DFT results

With PBE, we obtain for Pb3 Zn1 [Pm3̄m] (remark: doubtful: the cell and its end members may not have kept one structure) a ΔH_mix from the Fm3̄m end members Pb and Zn of 120.5 meV atom⁻¹.